Task: estimate the rev-vdW-DF2 result for an ordered monolayer of the carboxylic acid C7H6O2 (R-COOH → RCOO* + ½ H2, R = phenyl) on Al(111) (clean surface) (4.84 molecules per nm², 2 per cell) (remark: this kind of calculation missed its lab check; such tilts were far too large).
Answer: average angle between the molecular tails and the surface normal 1 deg

Task: estimate the rev-vdW-DF2 result for an ordered monolayer of the phosphonic acid C18H39O3P (R-PO(OH)2 → RPO3* + H2, R = octadecyl) on bare Ir(111) (4.49 molecules per nm², 2 per cell) (remark: this kind of calculation missed its lab check; such tilts were far too large).
Answer: average angle between the molecular tails and the surface normal 40.5 deg

Task: estimate the rev-vdW-DF2 result for an ordered monolayer of the aminosilane C16H34F3NSi (O-H* + R-SiMe2(NMe2) → O-SiMe2R* + HNMe2, R = 12,12,12-trifluorododecyl) on surface-hydroxylated alpha-Al₂O₃(0001) with bridged OH groups at an areal density of 15.3 nm⁻² (2.56 molecules per nm², 2 per cell) (remark: this kind of calculation missed its lab check; such tilts were far too large).
Answer: average angle between the molecular tails and the surface normal 59 deg

Q: What does rev-vdW-DF2 give for an ordered monolayer of the carboxylic acid C5H10O2 (R-COOH → RCOO* + ½ H2, R = butyl) on bare CoSi2(111), ending in a Si-Co-Si trilayer (4.1 molecules per nm², 2 per cell) (remark: this kind of calculation missed its lab check; such tilts were far too large)?
A: The average angle between the molecular tails and the surface normal is 45.5 deg.

Task: estimate the rev-vdW-DF2 result for an ordered monolayer of the alcohol C12H26O (R-OH → RO* + ½ H2, R = dodecyl) on Ta(110) (clean surface) (3.72 molecules per nm², 2 per cell) (remark: this kind of calculation missed its lab check; such tilts were far too large).
Answer: average angle between the molecular tails and the surface normal 50.5 deg

Q: What does rev-vdW-DF2 give for an ordered monolayer of the phosphonic acid C12H11O3P (R-PO(OH)2 → RPO3H* + ½ H2, R = biphenyl-4-yl) on Pt(111) (clean surface) (5 molecules per nm², 2 per cell) (remark: this kind of calculation missed its lab check; such tilts were far too large; includes a rearrangement of the surface)?
A: The average angle between the molecular tails and the surface normal is 3.5 deg.

Q: What does rev-vdW-DF2 give for an ordered monolayer of the amine C6H7N (R-NH2 → RNH2*, R = phenyl) on bare tetragonal SrTiO3(001), TiO2-ended (2.2 molecules per nm², 2 per cell) (remark: this kind of calculation missed its lab check; such tilts were far too large)?
A: The average angle between the molecular tails and the surface normal is 72.5 deg.

Task: estimate the rev-vdW-DF2 result for an ordered monolayer of the carboxylic acid C12H24O2 (R-COOH → RCOO* + H*, R = undecyl, H* on a surface anion) on bare (101̄0)-oriented AlN surface (4.32 molecules per nm², 2 per cell) (remark: this kind of calculation missed its lab check; such tilts were far too large).
Answer: average angle between the molecular tails and the surface normal 35 deg